{"formula": "BaAgBiSe3 (barium silver bismuth selenide)", "sg": "P21/m", "case": "(010) surface, 6.4 Å thin film", "xc": "SCAN+rVV10", "CBM depth below vacuum [eV]": 3.58}